Simulation summary

Calculations on an O atom (neighbours In at 2.16 Å (which has 6 O), In at 2.18 Å (6 O), In at 2.19 Å (6 O); 3.76 Å from the defect) at an O vacancy (charge 0; the missing O was bonded to 2 Ga and 1 Zn; nearest metals Zn at 1.4 Å, Ga at 1.6 Å, Ga at 2.6 Å, Ga at 3.2 Å and Zn at 3.5 Å) in InGaZnO$_4$ (amorphous, quench rate = 3 K/ps) with r2SCAN with a full core hole (remark: such values missed their lab check; a learned potential made the glass) yield a defect-induced shift of the same atom's O K-edge onset of -0.60 eV and a centre-of-gravity shift of the O K-edge absorption spectrum with respect to the same atom in the defect-free cell of -0.24 eV.